DFT results

amorphous InGaZnO4 of low density (4.75 g/cm³), Zn atom (bonded to 4 O; 3.96 Å from the defect) at interstitial H (charge -1; as a hydroxyl; nearest metals Zn at 2.4 Å, In at 2.6 Å, In at 2.6 Å, In at 2.9 Å and Zn at 3.2 Å) | r²SCAN (remark: such values missed their lab check; a learned potential made the glass; it may ionize in a larger cell; metals trap two of the electrons, and in HSE06 such forms are almost never as stable as charge +1) | C_Q (e²qQ/h) of ⁶⁷Zn 18.0 MHz | electric-field-gradient (EFG) asymmetry η 0.85